Crystal	Space group	Functional	Result
Mn₂Ba₂OSe₂F₂	No. 139	r2SCAN	me* in the ab plane 0.73 m₀; electron effective mass me* along the c direction 8.5 m₀
GaMgCa₃	No. 221	r2SCAN	mean Bader charge on calcium atoms 1.19 e; mean Bader charge on magnesium atoms -1.24 e; mean Bader charge on gallium atoms -2.34 e
Ta₃CSb	No. 63	r2SCAN	D(EF) with spin-orbit interaction 0.43 per eV per atom
Os₄Sr₇O₁₉	No. 12	HSE06	calculated lowest direct bandgap 0.44 eV
ZnP4O11	P-1	HSE06	calculated energy gap 6.90 eV
BiSr₃P	No. 62	r²SCAN+rVV10	ΔE_hull 0.0 meV per atom; atomisation energy per atom 3.61 eV atom⁻¹; theoretical density 4.53 g cm⁻³; formation energy per atom including spin-orbit coupling -1.211 eV atom⁻¹
PbAgLa	No. 186	r2SCAN	optical reflectivity R at 450 nm 56 %; optical reflectivity R at 550 nm 53 %; optical reflectivity R at 633 nm 57 %; optical reflectivity R at 650 nm 57 %
PtY₆P₂S₃	No. 12	r2SCAN	wavelength of the reflectance dip 540 nm; reflectivity at the dip 20 %